With WC, we obtain for ZnWO4 (P1) (remark: doubtful: it includes the strain energy of another functional's geometry) an E_form of -1.9 eV per atom. When ZnWO4 (P2/c) is measured, the formation enthalpy is -1235 kJ/mol, or -2.134 eV/atom (298 K).